Within HSE06+D3, I4PdPt (P2_1) is found to have a calculated least direct gap of 1.64 eV, a calculated band gap with spin-orbit coupling of 1.48 eV, a density of 7.35 g/cm³ and an energy above competing phases of 1 meV/atom.